Calculated properties

## elementary step AlClI* → AlI* + Cl* on the Al-terminated (110) surface of γ-TiAl
RPBE//rev-vdW-DF2 results
remark: this method puts whole depositions too far uphill
surface reaction energy ΔE, each adsorbate in its own cell: 0.22 eV

## diffusion of the Mo vacancy along the (103)[010] symmetric tilt grain boundary in C11b MoSi2
RPBE results
remark: not checked against measurements
segregation energy relative to the same defect in bulk MoSi2 (negative = favourable): -0.84 eV

## gas-phase negative ion formation via e⁻ + InH2F → InH2⁻ + F
r2SCAN-D4//ωB97X-D3(BJ) results
remark: not checked against measurements
reaction threshold energy from thermochemistry at 0 K: 3.74 eV

## amorphous Ga-Zn oxide (Ga:Zn = 5:1), Ga atom (bonded to 4 O at 1.85 to 1.87 Å) (the lower in coupling of 2 such), defect-free, quenched sample 2
r2SCAN with semicore states results
remark: such values missed their lab check; a learned potential made the glass
⁷¹Ga quadrupolar coupling constant C_Q: 15.4 MHz

## gas-phase reaction InMe2(OtBu) → InMe(OtBu) + Me
r2SCAN-D4//PBE0-D3(BJ) results
remark: not checked against measurements
DH_298 (bond dissociation enthalpy): 228.3 kJ/mol

## β-trisilicon tetranitride (P6_3/m), defect pair of hydrogen at an interstitial site and a silicon-on-nitrogen antisite defect, charge +1, spin 1/2, on the N site with 3 Si at a mean 1.74 Å, about Cs symmetry, nucleus: Si with 1 H at 1.47 Å and 3 Si at 2.19 to 2.36 Å, part of the defect and with the most spin
HSE06 results
remark: this charge is never the stable one
Voronoi atomic spin population ρ: 0.379 electrons
integrated s spin density inside the atomic PAW sphere: 0.033 electrons
spin-up minus spin-down p occupation in the atom's PAW sphere: 0.176 electrons
d-orbital spin population in the atom's PAW sphere: 0.007 electrons

## dissociation of adsorbed Al(N(CH3)2)3Cl into adsorbed Al(N(CH3)2)3 and Cl on Al-terminated RuAl(100)
harmonic transition-state theory on RPBE//rev-vdW-DF2 results
200 °C forward rate constant, log10(k/s⁻¹): 6.2
300 °C forward rate constant, log10(k/s⁻¹): 7.4
400 °C forward rate constant, log10(k/s⁻¹): 8.3
log10 of the reverse rate coefficient in s⁻¹ per surface site at 300 °C, for unit coverages of the reacting species: 3.5

## HfCp(NMe2)3 adsorbed on bare monoclinic HfO2(-111), adsorbed without dissociation, 0.76/nm²
r2SCAN+rVV10 results
remark: not checked against measurements
adsorption energy (negative if bound): -3.05 eV

## W at the Ru(0001)/N-terminated WC-type TaN(0001) coincidence interface, one solute per 1.01 nm² of interface, lattice-matched at 16:13 surface cells with a 13.9° twist, mismatch strain of 2.2% and 2.2% taken up by TaN
r2SCAN results
remark: not checked against measurements; an idealized interface, with no sites tried inside the TaN; may not be fully relaxed; the fracture surfaces are metastable
free-surface segregation energy of a substitutional solute in bulk ruthenium, segregated to the TaN fracture surface (negative if bound): -0.01 eV

## V_O in a-In-Ga-Zn-O (In:Ga:Zn = 10:1:1), number of atoms: 177, sample index: 2
HSE06 results
remark: a learned potential made the glass; not checked against measurements; the RPA puts such levels lower in energy
(+2/0) charge transition level below the conduction band minimum, between the most stable site of each charge state: -0.68 eV

## c-diindium trioxide, osmium dopant on an indium site, lowest formation energy configuration for each q
HSE06 results
remark: the supercell may bias an open shell's anisotropy; not checked against measurements
hydrostatic strain-induced shift in formation energy for charge state q = +3 at ΔV/V = -1.5%, with E_F at the valence band maximum: 10 meV
hydrostatic strain-induced shift in formation energy for charge state q = +3 at ΔV/V = +1.5%, with E_F at the valence band maximum: -15 meV
E_f(ε) − E_f(0) for charge state q = +3 with E_F at the VBM, biaxial strain ε = -2% in the (001) plane, most favorable orientation: 77 meV
E_f(ε) − E_f(0) for charge state q = +3 with E_F at the VBM, biaxial strain ε = +2% in the (001) plane, most favorable orientation: 25 meV
strain-induced shift in formation energy for the lowest-energy defect orientation, uniaxial stress along [110], -1% strain, q = +3, E_F = E_VBM: 9 meV
strain-induced shift in formation energy for the lowest-energy defect orientation, uniaxial stress along [110], +1% strain, q = +3, E_F = E_VBM: -14 meV

## *H2O + *I → *HI + *OH on the mixed Co/Si-terminated CoSi(100) surface
optB88-vdW//rev-vdW-DF2 results
remark: not checked against measurements
surface reaction energy ΔE, each adsorbate in its own cell: 0.62 eV

## glassy SiO_x at x = 1.75 (Si40O70 structural model), reaction Si-Si + HF → Si-F + H-Si of one molecule with one Si-Si bond, at one 2.35 Å bond picked for a low product, with the attacked Si bonded to 3 O and 1 Si, and the leaving Si to 3 O and 1 Si at angles of 106°, 111° and 113° to the bond, with the molecule beside it, before it reacts
r2SCAN+rVV10 results
remark: the glass is a bond-switching model
Si(attacked)–Si(leaving) distance: 2.35 angstrom
distance between the attacked Si and the F of the molecule: 3.59 angstrom
d(F_molecule–H_transferred): 0.95 angstrom
d(Si_leaving–H_transferred): 3.91 angstrom

## W(110)/m-HfO2(010)/W(110) MIM structure with 5.6 added oxygen atoms per nm², model's 45 W atoms bonded to 14 W in the electrode in a stack
PBEsol on r2SCAN geometries results
remark: atoms' shifts narrowly missed their lab check; one small model of the interface
initial-state ⟨ΔE_B⟩ of W 4f referenced to the mean line inside the electrode: -0.02 eV
min. initial-state W 4f BE shift vs. the mean BE inside the electrode: -0.13 eV
highest W 4f binding energy shift in the initial-state approximation, relative to the average binding energy in the electrode interior: 0.06 eV

## Cr on N's site in free-standing monolayer h-BN
r2SCAN+rVV10 results
remark: such values missed their lab check
E(2+/+) - E_VBM: -1.35 eV
vacuum-aligned ε(+2/+1): -7.39 eV
E(+/0) - E_VBM: 1.08 eV
vacuum-aligned ε(+1/0): -4.96 eV
E(0/−) - E_VBM: 3.95 eV
vacuum-aligned ε(0/-1): -2.09 eV

## copper dialuminide (I4/mcm), freestanding [110]-oriented nanowire, 0.62 nm in diameter,, modeled as a periodic Al12Cu6 cell of 18 atoms
r2SCAN results
remark: not checked against measurements; magnetic here, unlike the bulk, perhaps spuriously
E − E_bulk per atom at 0 K: 0.927 eV/atom
surface excess energy based on nominal area at 0 K: 1.61 J m-2

## α-cristobalite SiO2(101) with 4.9 single silanols per nm², reaction O-H* + AlMe2(OiPr) → O-AlMe(OiPr)* + CH4 (first ligand exchange), 1.63 nm² cell
ωB97M-V//r2SCAN+rVV10 results
remark: not checked against measurements
adsorption energy before reaction (negative if bound): -1.59 eV
E_rxn (separated products vs. separated reactants): -3.14 eV
energy of the adsorbed products relative to the separated reactants, before desorption: -3.31 eV
ΔE_des of the gaseous product: 0.17 eV

## the aqueous equilibrium [ScCl(H2O)7]²⁺ + Cl⁻ ⇌ [ScCl2(H2O)5]⁺ + 2 H2O
PBE0-D3(BJ)/SMD//B3LYP-D4 with no outer waters results
remark: the same calculation in ωB97M-V/SMD missed its lab check; the method's mean absolute error on like measurements is 8.8 log units
log K for binding at 25 °C: 10.0

## distrontium nitride (R-3m), r2SCAN lattice parameters and atomic positions
PBEsol results
remark: without dispersion, so weakly bound layers or chains may lie too far apart
a-axis ρ₀λ figure of merit in the constant-mean-free-path approximation: 26.2 ×10⁻¹⁶ Ω m²
resistivity–mean free path product for transport along c, constant-λ approximation: 210 ×10⁻¹⁶ Ω m²
ρλ (constant λ, from direction-averaged σ): 36.9 ×10⁻¹⁶ Ω m²

## ferroelectric lithium metaniobate (R3c), phosphorus dopant on a niobium site
r2SCAN results
remark: this charge state isn't settled
closest phosphorus–oxygen distance, charge state -2: 1.64 angstrom
off-centre displacement of the P atom at charge -2: 0.35 angstrom

## gaseous Hf(NMe2), name: (dimethylamido)hafnium
B2GP-PLYP-D3(BJ)//ωB97X-D3(BJ) results
remark: not checked against measurements
ionization energy (adiabatic): 5.80 eV

## HfSiO4 (I41/amd), Sb on Si's site
DD-RSH-CAM results
remark: this charge state isn't settled
closest antimony–oxygen distance, charge state -3: 2.00 angstrom
off-centre displacement of the Sb atom at charge -3: 0.88 angstrom

## alpha-aluminum(III) oxide, defect pair of an oxygen-site vacancy and a silicon dopant on an aluminum site, charge -2, spin 1/2, about C1 symmetry, nucleus: Al with 5 O at 1.79 to 2.16 Å, 2.33 Å from the atom with the most spin
DD-PBE0 on HSE06 geometries results
e²qQ/h of ²⁷Al: -15.3 MHz
Voronoi atomic spin population ρ: 0.051 electrons

## amorphous InGaZnO4, O atom (bonded to 1 In, 1 Ga and 2 Zn at 1.88 to 2.44 Å), defect-free quenched configuration #7
HSE06 on r2SCAN geometries results
remark: such values missed their lab check; a learned potential made the glass; the sign means little, as η is near 1
¹⁷O C_Q: -2.22 MHz